Calculated properties

| crystal | symmetry | case | method | surface energy [J/m2] |
|---|---|---|---|---|
| Ti2IrCo2Al(010) surface | Amm2 | 5.6 Å slab | PBEsol | 2.37 |